{"compound": "La3PbC", "space_group": "Pm-3m", "method": "optB86b-vdW", "density of states within about 0.4 eV of the Fermi level [states/eV per atom]": 0.592}
{"compound": "W3MoSi8", "space_group": "P4/mmm, no. 123", "system": "titanium atom occupying a molybdenum lattice site, 1 in 4", "method": "DFT (PBEsol)", "density of states within about 0.4 eV of the Fermi level [states/eV per atom]": 0.180}
{"compound": "WRuCu2Al6", "space_group": "C2", "system": "Fe substituting for Cu (14-fold site), 1 in 6", "method": "HSEsol", "density of states within about 0.4 eV of the Fermi level [states/eV per atom]": 0.327}
{"compound": "La2Pt4SnSi3", "space_group": "C222, no. 21", "system": "germanium atom occupying a silicon lattice site (5-fold site), 1 in 9", "method": "r²SCAN+rVV10", "density of states within about 0.4 eV of the Fermi level [states/eV per atom]": 0.463}
{"compound": "Ru4Ir", "space_group": "P-6m2, no. 187", "system": "palladium atom occupying a ruthenium lattice site (site 1 of 5), 12.5% Pd", "method": "WC", "density of states within about 0.4 eV of the Fermi level [states/eV per atom]": 0.920}
{"compound": "Ni17PtSi6", "space_group": "C2, no. 5", "method": "r2SCAN meta-GGA", "density of states within about 0.4 eV of the Fermi level [states/eV per atom]": 0.755}
{"compound": "Ag2PdSn", "space_group": "P-6m2, no. 187", "system": "indium atom occupying a palladium lattice site, 1 in 9", "method": "r2SCAN meta-GGA", "remark": "doubtful", "density of states within about 0.4 eV of the Fermi level [states/eV per atom]": 0.427}
{"compound": "CoTe", "space_group": "P4/nmm", "system": "Au substituting for Co, 1 in 16", "method": "rVV10", "density of states within about 0.4 eV of the Fermi level [states/eV per atom]": 1.052}
{"compound": "ScRhCu2", "space_group": "P4/mmm", "system": "neutral Rh-on-Cu antisite, 32-atom cell", "method": "r²SCAN+SOC", "density of states within about 0.4 eV of the Fermi level [states/eV per atom]": 0.181}
{"compound": "TiCoNiCu", "space_group": "F-43m, no. 216", "method": "mBEEF", "density of states within about 0.4 eV of the Fermi level [states/eV per atom]": 0.538}
{"compound": "W5Mo2C7", "space_group": "P-6m2, no. 187", "method": "r2SCAN meta-GGA", "density of states within about 0.4 eV of the Fermi level [states/eV per atom]": 0.168}
{"compound": "Zr2Ir3PtSi4", "space_group": "P-4m2, no. 115", "system": "neutral iridium vacancy (5-fold site), 40-atom cell", "method": "AM05", "density of states within about 0.4 eV of the Fermi level [states/eV per atom]": 0.394}
{"compound": "V6FeIr", "space_group": "Pm-3, no. 200", "system": "neutral nitrogen in an interstitial position, 32-atom cell", "method": "OFR2", "density of states within about 0.4 eV of the Fermi level [states/eV per atom]": 0.801}
{"compound": "Ba2CoZnN", "space_group": "P4/mmm, no. 123", "system": "magnesium atom occupying a cobalt lattice site, 1 in 6", "method": "optB88-vdW", "density of states within about 0.4 eV of the Fermi level [states/eV per atom]": 0.669}
{"compound": "CuGeAsS", "space_group": "R3m, no. 160", "method": "v2-sregTM", "density of states within about 0.4 eV of the Fermi level [states/eV per atom]": 0.103}
{"compound": "SiS", "space_group": "Cmc2_1, no. 36", "method": "vdW-DF3-opt2", "density of states within about 0.4 eV of the Fermi level [states/eV per atom]": 0.046}